r2SCAN+U predicts that monoclinic CuNiO3Zn (space group P21/c) has a volume per atom of 10.1 Å³/atom.
r2SCAN predicts that PdAl2O4 (space group P21/c) has a volume per atom of 9.8 Å³/atom.
r2SCAN predicts that La5Ni2As (space group C2/m) (no spin) has a volume per atom of 29.1 Å³/atom.
r2SCAN+U predicts that tetragonal Ac2Mo2O7 (space group I41/a) has a volume per atom of 14.4 Å³/atom.
r2SCAN predicts that orthorhombic CoPd2Zr (space group Pbcm) has a volume per atom of 15.2 Å³/atom.
r2SCAN predicts that orthorhombic Co3CuNi3 (space group Pmma) has a volume per atom of 10.7 Å³/atom.
r2SCAN+rVV10 predicts that orthorhombic As4MgNi5 (space group Amm2) has a volume per atom of 14.3 Å³/atom.
r2SCAN+U+rVV10 predicts that triclinic CrO4SeSn (space group P-1) has a volume per atom of 13.6 Å³/atom.
r2SCAN gives triclinic BaNbSe5Zr (space group P-1) a volume per atom of 29.3 Å³/atom.
r2SCAN+rVV10 predicts that Th4AgAs3 (space group Pm-3m) has a volume per atom of 27.4 Å³/atom.
r2SCAN predicts that monoclinic Ga2O3Zr (space group P21/c) has a volume per atom of 14.1 Å³/atom.
r2SCAN+rVV10 predicts that orthorhombic F2Ru3Se5 (space group Pca21) has a volume per atom of 16.9 Å³/atom.